First-principles data

Formula & Space group & System & Functional & Volume [Å³ per atom] \\
\hline
Rh5 Sr1 & P6/mmm & no spin & r²SCAN & 17 \\
Ni3 P2 Sn1 & Cmc21 & - & r²SCAN & 14 \\